Computed values

Formula, Symmetry, Theory, Remark, E_f [eV per atom]
NaLaHf2O6, P4/mmm, DFT (PBEsol), -, -3.36
trigonal LuLaO3, P3m1, RPBE, doubtful: it includes the strain energy of another functional's geometry, -3.18